Calculated properties

Within PBEsol+DMFT, Co3Ga (Pm-3m) (-1% biaxial strain in the (001) plane) is found to have a largest local d moment surviving at long times in the paramagnet of 0.710 Bohr magnetons, a max. d-shell μ<sub>inst</sub> of 1.553 Bohr magnetons and a m*/m<sub>band</sub> of 2.237.
Within hybrid DFT (HSE06), Ba<sub>2</sub>BiBr (R-3m) is found to have a compression modulus of 20 GPa.